Computed values

C3Y4 (100) (Pm-3m) by r2SCAN meta-GGA -> γ_surf 1.01 J m-2
NiV (110) (P4/mmm), spin polarisation off by r2SCAN meta-GGA -> γ_surf 2.89 J m-2
Ga3PdSm2 (31-2) (Cm) by r2SCAN meta-GGA -> γ_surf 1.09 J m-2
Zn8Ge4Si4BiP15 (P1), (110) surface by r2SCAN meta-GGA (remark: may be polar) -> γ_surf 0.93 J m-2
MgO3Zr (310) (I4/mcm) by r2SCAN meta-GGA (remark: perhaps lowered by a distortion) -> γ_surf 0.13 J m-2
Au5Sr7 (10-1) (C2/m) by r2SCAN meta-GGA -> γ_surf 0.51 J m-2
Ag2HgSe2SnTe2 (001) (C2) by r²SCAN+rVV10 -> γ_surf 0.36 J m-2
Pd3S8 (21-31) (R-3) by RPBE -> γ_surf 0.11 J m-2
Ga2O4Sr (011) (P21) by r2SCAN meta-GGA -> γ_surf 1.13 J m-2
Hf3NV3 (110) (Fd-3m) by r²SCAN+rVV10 -> γ_surf 2.42 J m-2
NiAgSn2 (P-3m1), (0001) surface, no spin by r2SCAN meta-GGA -> γ_surf 1.05 J m-2
GeLi2N2 (301) (I-42d) by r2SCAN meta-GGA -> γ_surf 1.41 J m-2